Computed values

When O$_{6}$Pb$_{2}$SnZr (space group No. 160) (at 7.5 GPa) is calculated with DFT (PBEsol), the enthalpy relative to the Fm-3m structure is -18.05 meV/atom. We ran MACE-MPA-0 (machine-learned potential) on triiron aluminide (space group No. 221) (at 12 GPa) and found that its enthalpy relative to the Fm-3m structure is 10.82 meV/atom. We ran SCAN on CuIn$_{2}$ (space group No. 140) (at 20 GPa) (remark: doubtful: it includes the strain energy of another functional's geometry) and found that its enthalpy relative to the Fm-3m structure is -62.53 meV/atom.